According to r2SCAN+rVV10, trigonal Bi2 Mg2 Zn1 in #156 has a NN Zn–Bi separation of 2.85 Å and a NN Mg–Bi separation of 2.87 Å. According to r2SCAN+rVV10, monoclinic Ba1 Ni1 Pa1 Se4 in #11 has a NN Ni–Se separation of 2.27 Å, a NN Pa–Se separation of 2.80 Å and a NN Ba–Se separation of 3.16 Å. According to r²SCAN, tetragonal Pd12 Sn1 Y3 in #123 has a smallest palladium–palladium separation d_min of 2.80 Å, a NN Pd–Sn separation of 2.80 Å and a NN Y–Pd separation of 2.89 Å. At the r²SCAN level, orthorhombic Mg6 Pt1 Sn2 in #71 shows a NN Mg–Pt separation of 2.67 Å and a NN Mg–Sn separation of 2.92 Å. According to r2SCAN+rVV10, monoclinic Au2 Ca1 Cl8 in #15 has a NN Au–Cl separation of 2.28 Å and a NN Ca–Cl separation of 2.72 Å. According to r2SCAN+rVV10, Ca6Bi2PS in P21/c has a NN Ca–P separation of 2.74 Å, a NN Ca–S separation of 2.76 Å and a NN Ca–Bi separation of 3.19 Å. At the r²SCAN level, orthorhombic Ag2 In5 Sr1 in #71 shows a NN Ag–In separation of 2.75 Å and a NN Sr–Ag separation of 3.50 Å. At the r2SCAN+rVV10 level, monoclinic ordered Ba2SeI0.5Br0.5 in #10 shows a NN Ba–Se separation of 3.20 Å, a NN Ba–Br separation of 3.43 Å and a NN Ba–I separation of 3.48 Å. According to r2SCAN+rVV10, triclinic C2H2AgN3 in #2 has a NN C–H separation of 1.08 Å, a NN C–N separation of 1.32 Å and a NN Ag–N separation of 2.19 Å. At the r2SCAN+U+rVV10 level, monoclinic Fe1 O15 P5 in #11 shows a NN P–O separation of 1.48 Å and a NN Fe–O separation of 1.98 Å. According to r²SCAN, monoclinic As4 Cu3 K2 O12 in #12 has a NN As–O separation of 1.66 Å, a NN Cu–O separation of 1.94 Å and a NN K–O separation of 2.79 Å. According to r²SCAN, LiHfCoSn in F-43m has a NN Hf–Co separation of 2.69 Å, a NN Li–Hf separation of 2.69 Å and a NN Li–Sn separation of 2.69 Å.